DFT results

DFT-r2SCAN run on non-crystalline InGaZnO4 formed by cooling at 3 kelvin per picosecond, In atom (neighbours O at 2.02, 2.03, 2.14, 2.26 and 2.61 Å; nearest metal Ga at 3.16 Å; 4.32 Å from the defect) at an O vacancy (charge +1; the missing O was bonded to 3 Ga; nearest metals Ga at 1.8 Å, Ga at 2.0 Å, Ga at 2.4 Å, Ga at 2.8 Å and Zn at 3.4 Å) (remark: a learned potential made the glass; this form is never the stable one in HSE06) finished: s-orbital spin population in the atom's PAW sphere = -0.001 electrons, p-projected spin density integrated over the atomic PAW sphere = -0.001 electrons, d spin density integrated over the atom's PAW sphere = 0.000 electrons